## H-covered Si(110), reaction GaCl3(g) + H* → GaCl2* + HCl(g) (exchange with a surface group; the two bonds swap partners) at a surface Si atom, 1.25 nm² cell
rev-vdW-DF2//r2SCAN+rVV10 results
remark: not checked against measurements; a higher saddle may lie on the way; other bonds change too
activation barrier relative to the adsorbed state: 1.36 eV
transition-state energy relative to the separated reactants: 0.82 eV
Eb,rev referenced to the adsorbed products: 0.83 eV
energetic span δE, max(Ej − Ei) with state j after state i, desorption included: 1.36 eV

## amorphous SiBCN with 8% H (modelled as Si28B24N54C8H10), reaction B-C + NH3 → B-NH2 + H-C of one molecule with one B-C bond, at one 1.55 Å bond picked as typical, with the attacked B bonded to 2 N and 1 C, and the leaving C to 2 B and 2 Si at angles of 99°, 111° and 118° to the bond
rev-vdW-DF2 on r2SCAN+rVV10 geometries results
remark: barely checked against measurements; the glass is a bond-switching model; other bonds change too; this glass's gap and easiest reactions may be those of defects; probably about 0.2 eV too low, to judge by coupled cluster on molecules; includes the molecule's move from another atom, where it may react more easily
energy barrier relative to the most stable pre-reaction complex at the bond: 2.91 eV

## fluorinated m-HfO₂(1̄11), F areal density 18.3 × 10¹⁴ cm⁻², ligand transfer F* + BCl3 → Cl* + BFCl2, which hands Cl to a top Hf atom (originally bonded to 5 F and 3 O), 1.31 nm² surface cell
rev-vdW-DF2//r2SCAN+rVV10 results
remark: r2SCAN+rVV10 missed its lab check on barriers; a lower path may exist; a surface atom is also pulled from its site; the starting site has a lower form; the surface is metastable, as it has a lower form
activation barrier relative to the adsorbed state: 0.79 eV
transition-state energy relative to the separated reactants: 0.46 eV
reverse barrier height referenced to the adsorbed products: 0.70 eV

## NH₂/NH-terminated β-Si₃N₄(0001) (6.0 NH₂ nm⁻², 6.0 NH nm⁻²), reaction N-HfCl3* + NH3 → N-HfCl2(NH2)* + HCl (co-reactant's ligand exchange; following N-H* + HfCl4 → N-HfCl3* + HCl; the grafted Hf is bonded to one N and three NH2 of the surface), 1.50 nm² surface cell
r2SCAN+rVV10 results
remark: this method missed its lab check on barriers
activation barrier relative to the adsorbed state: 1.36 eV
transition-state energy relative to the separated reactants: 0.84 eV
activation energy of the reverse reaction starting from an intermediate: 1.08 eV
energetic span δE, max(Ej − Ei) with state j after state i, desorption included: 1.73 eV

## α-cristobalite SiO₂(101) with 4.9 single Si-OH groups per nm², reaction O-H* + HfCp(NMe2)3 → O-Hf(C5H5)(NMe2)2* + HNMe2 (first ligand exchange), 1.63 nm² surface cell
ωB97M-V//r2SCAN+rVV10 results
remark: r2SCAN+rVV10 missed its lab check on barriers; a lower path may exist
activation barrier relative to the adsorbed state: 0.12 eV
transition-state energy relative to the separated reactants: -0.98 eV
Eb,rev referenced to the adsorbed products: 1.39 eV
energetic span δE, max(Ej − Ei) with state j after state i, desorption included: 0.78 eV

## Si₀.₅Ge₀.₅(100) (2×1) reconstruction with one H on each atom of the dimers, etch step H2O2(g) → H2O (near the surface, with no covalent bond to it) + O (on its neighbour Si and the site's own Ge), with the surface's Si-Ge (the named bond) parted (the first reaction of H2O2 near the Ge-Si dimer bond of (*Ge)2(*SiH)GeH), 1.22 nm² surface cell
RPBE//r2SCAN+rVV10 results
remark: r2SCAN+rVV10 missed its lab check on barriers; another bond may react more easily; one random arrangement of the alloy
activation barrier relative to the adsorbed state: 0.69 eV
transition-state energy relative to the separated reactants: 0.78 eV
backward reaction barrier: 4.72 eV
overall barrier height, max(Ej − Ei) for state j after state i: 0.78 eV

## hydroxylated rutile SnO₂(110) with 4.7 terminal OH and 4.7 bridging OH per nm², reaction O-H* + InEt3 → O-InEt2* + C2H6 (first ligand exchange), 1.29 nm² surface cell
r2SCAN+rVV10 results
remark: this method missed its lab check on barriers; a lower path may exist; other bonds change too; sensitive to the slab's thickness
activation barrier relative to the adsorbed state: 0.18 eV
transition-state energy relative to the separated reactants: -0.81 eV
Eb,rev referenced to the adsorbed products: 1.69 eV
energetic span δE, max(Ej − Ei) with state j after state i, desorption included: 0.28 eV

## InGaZnO₄ in the amorphous state, reaction In-O + H2O → In-OH + H-O of one molecule with one In-O bond, at the bond with the most stable TS found
r2SCAN on r2SCAN+rVV10 geometries results
remark: barely checked against measurements; a learned potential made the glass; probably about 0.2 eV too low, to judge by coupled cluster on molecules; the search is unsure in glasses with a metal; the molecule may have easier ways to react; the attacked bond doesn't fully break; includes the molecule's move from another atom, where it may react more easily
energy barrier relative to the most stable pre-reaction complex at the bond: 0.11 eV

## bare tungsten(110), reaction PhNMe2 → C8H10N* + H* (by C-H scission; PhNMe2 = N,N-dimethylaniline), 1.13 nm² supercell
optB88-vdW//r2SCAN+rVV10 results
remark: r2SCAN+rVV10 missed its lab check on barriers
activation energy from the adsorbed state: 0.90 eV
transition-state energy relative to the separated reactants: -2.09 eV

## bare Ru(0001), reaction SiMe3(OMe) → SiMe3* + OMe* (SiMe3(OMe) = methoxytrimethylsilane), 1.01 nm² cell
r2SCAN+rVV10 results
remark: this method missed its lab check on barriers; from a constrained structure, not a true saddle
activation energy from the adsorbed state: 0.76 eV
transition-state energy relative to the separated reactants: -0.29 eV

## Si₄₀O₄₀N₁₈C₁₀H₁₄ model of amorphous SiOCN with 11 at.% hydrogen, reaction Si-C + NH3 → Si-NH2 + H-C of one molecule with one Si-C bond, attack on Si bonded to 1 O and 3 C, cleaving one typical 1.84 Å bond to C that carries 2 H and 2 Si, at 105°, 109° and 114° to that bond
rev-vdW-DF2 on r2SCAN+rVV10 geometries results
remark: barely checked against measurements; the glass is a bond-switching model; other bonds change too; probably about 0.2 eV too low, to judge by coupled cluster on molecules; includes the molecule's move from another atom, where it may react more easily
energy barrier relative to the most stable pre-reaction complex at the bond: 3.00 eV

## fluorinated hexagonal wurtzite (P6_3mc) ZnO(101̄0) with 11.9 F/nm², ligand transfer F* + GeCl4 → Cl* + GeFCl3, which hands Cl to a top Zn atom (originally bonded to 4 F and 1 O), 1.34 nm² surface cell
HSE06-D3(BJ)//r2SCAN+rVV10 results
remark: r2SCAN+rVV10 missed its lab check on barriers; the surface is metastable, as it has a lower form
activation barrier relative to the adsorbed state: 0.57 eV
transition-state energy relative to the separated reactants: -0.01 eV
reverse barrier height referenced to the adsorbed products: 0.96 eV
highest overall barrier between any state and a later state, with the desorption step counted: 0.57 eV

## Y₂Si₂O₇ in the amorphous state, reaction Si-O + H2O → Si-OH + H-O of one molecule with one Si-O bond, one scissile bond (1.62 Å, chosen for a low TS), attacked Si center bound to 4 O, leaving-group O to 1 Si and 2 Y at 94° and 126° to the scissile bond
r2SCAN on r2SCAN+rVV10 geometries results
remark: barely checked against measurements; a learned potential made the glass; other bonds change too; probably about 0.2 eV too low, to judge by coupled cluster on molecules; the search is unsure in glasses with a metal; includes the molecule's move from another atom, where it may react more easily; the attacked bond doesn't fully break
energy barrier relative to the most stable pre-reaction complex at the bond: 1.34 eV

## amorphous Al2O3 with 7.2 OH per nm², reaction O-H* + Ru(EtCp)(NC4H4) → O-Ru(NC4H4)* + EtCpH (Ru(EtCp)(NC4H4) = (ethylcyclopentadienyl)(pyrrolyl)ruthenium), 1.11 nm² cell
r2SCAN+rVV10 results
remark: this method missed its lab check on barriers; a lower path may exist; one patch of a glass that a learned potential made; the slab has a lower form
activation energy from the adsorbed state: 2.65 eV
transition-state energy relative to the separated reactants: 0.68 eV

## GaN(101̄0) clean surface, reaction H2O(g) → OH* + H* (dissociative adsorption; OH goes to the Ga atom and H to the N atom) at two top atoms that surface each other across a trough (bare Ga and bare N), 1.32 nm² surface cell
r2SCAN+rVV10 results
remark: this method missed its lab check on barriers; no saddle was found
activation energy relative to the initial point of the path: 0.00 eV

## otherwise H-covered Ge(111), reaction Br* + H* → HBr(g) (recombinative desorption) at two neighbouring top atoms (Ge-Br and Ge-H), 1.25 nm² cell
r2SCAN+rVV10 results
remark: this method missed its lab check on barriers; no saddle was found
energy barrier: 2.59 eV

## amorphous Si₂N₂O with surface coverages of 1.7 nm⁻² for NH₂, 3.4 nm⁻² for OH and 3.4 nm⁻² for NH, reaction N-H* + SiH4 → N-SiH3* + H2, 1.18 nm² supercell
r2SCAN+rVV10 results
remark: this method missed its lab check on barriers; its edge-sharing tetrahedra may be unusually reactive; one patch of a glass that a learned potential made; the slab has a lower form
activation energy from the adsorbed state: 1.53 eV
transition-state energy relative to the separated reactants: 1.23 eV

## amorphous WO3 with 4.1 OH per nm² (a model of tungsten's native oxide), reaction hexyne → C6H9* + H* (by C-H scission; hexyne = 3-hexyne), 1.46 nm² cell
HSE06-D3(BJ)//r2SCAN+rVV10 results
remark: r2SCAN+rVV10 missed its lab check on barriers; a lower path may exist; a spin crossing wasn't calculated; its electronic state is in doubt; one patch of a glass that a learned potential made
activation energy from the adsorbed state: 1.98 eV
transition-state energy relative to the separated reactants: 1.14 eV

## bare copper(111), reaction Et2S → C4H9S* + H* (by C-H scission; Et2S = diethyl sulfide), 0.88 nm² supercell
rev-vdW-DF2//r2SCAN+rVV10 results
remark: r2SCAN+rVV10 missed its lab check on barriers
activation energy from the adsorbed state: 1.44 eV
transition-state energy relative to the separated reactants: 0.48 eV

## GaAs(110), with one OH on each top Ga and one H on each top As, etch step *Ga + *OH + HBr(g) → *Ga-Br + H2O(g) (HBr turning OH into H2O), 1.35 nm² cell
RPBE//r2SCAN+rVV10 results
remark: not checked against measurements; a higher saddle may lie on the way; the saddle covers only a later part of the step; the surface is metastable, as it has a lower form
forward activation energy, relative to the initial state (IS): 0.23 eV
transition-state energy relative to the separated reactants: -0.20 eV
highest overall barrier between any state and a later state, with the desorption step counted: 0.23 eV

## Mo(110), with half a layer of O in threefold hollows (2×1), etch step HF(g) → F (on 2 Mo) + H (on 1 O) (HF splitting its H-F bond, starting over Mo and O), 1.12 nm² surface cell
r2SCAN+rVV10 results
remark: not checked against measurements
activation barrier relative to the adsorbed state: 0.02 eV
transition-state energy relative to the separated reactants: -0.49 eV
backward reaction barrier: 0.59 eV

## Re(0001) whose terrace holds 5.7 Cl atoms per nm², etch step *ReCl2 + *Cl → ReCl3(g) (the Re is an adatom, and takes Cl from the terrace), 1.05 nm² surface cell
RPBE//r2SCAN+rVV10 results
remark: not checked against measurements
reaction barrier: 0.95 eV
reverse barrier height referenced to the adsorbed products: 0.51 eV

## InF₃(011̄2) facet, ligand transfer F* + SiCl4 → Cl* + SiFCl3, which hands Cl to a top In atom (originally bonded to 6 F), 1.17 nm² surface cell
HSE06-D3(BJ)//r2SCAN+rVV10 results
remark: r2SCAN+rVV10 missed its lab check on barriers
activation barrier relative to the adsorbed state: 0.37 eV
transition-state energy relative to the separated reactants: -0.10 eV
reverse barrier height referenced to the adsorbed products: 0.99 eV
highest overall barrier between any state and a later state, with the desorption step counted: 0.37 eV

## adsorbate-free TiN(100), reaction Hf(NMe2)3* → Hf(NMe2)2* + NMe2* (further dissociation; following Hf(NMe2)4 → Hf(NMe2)3* + NMe2*; the grafted Hf is bonded to one N of the surface), 1.16 nm² surface cell
r2SCAN+rVV10 results
remark: not checked against measurements; its electronic state is in doubt
energy barrier: 1.77 eV